Computed values

Within r2SCAN meta-GGA, Ru3Mo2 (R-3m, no. 166) is found to have a DOS within ~0.2 eV of E_F of 1.186 states/eV per atom.